Calculated properties

ZnInGaO4 [R3m], P on O's site, ordered model, (3 Ga + 1 Zn)-coordinated O site, charge +1, P relaxed off the site by PBEsol (remark: its small supercell probably lowers the symmetry) → on-site force constant of P (softest direction) 14.5 eV/Å², on-site force constant of P (intermediate direction) 26.1 eV/Å², on-site force constant of P (stiffest direction) 27.2 eV/Å²